DFT results

We ran r2SCAN+rVV10 on a (0001)-oriented rhombohedral Bi₂GeTe₄ surface (R3̄m) and found that its ionisation energy is 5.40 eV.